First-principles data

the aqueous cleavage of the Ge-O bond of Ge(OH)3-OGeH3 (a cluster model of GeO2) by H2O2 (keeping its O-O bond), 3 further explicit waters, etchant at 1 mol/L, associative path | ωB97M-V/SMD//B3LYP-D4 (remark: this method missed its lab check; the vibrations don't confirm a saddle) | electronic energy of TS1 (Ge–O bond formation) relative to the isolated reactants -17.8 kJ mol⁻¹